HfS4Sn in I-4, no. 82 by TASK => calculated band gap E_g 2.38 eV
CaSeTeY in R3m, no. 160 by DFT (r2SCAN) => a 4.235 Å, c-axis length 21.27 Å, ρ 5.059 g/cm³, avg. NN distance r_NN 2.969 Å
TiNi2B2 in I4/mmm by rVV10 => average volume per atom 9.6 Å3/atom
GaLuTi in P4/nmm, no. 129 by DFT (r2SCAN) => density of states within about 0.2 eV of the Fermi energy 0.901 states/eV per atom, Drude plasma energy ħω_p averaged over directions 2.846 eV, in-plane Drude plasma frequency 3.150 eV, c-axis unscreened plasma energy 2.112 eV, direction-averaged resistivity scaling figure of merit (ρ_0λ) 16.95 10⁻¹⁶ Ω m², basal-plane ρλ 14.77 10⁻¹⁶ Ω m²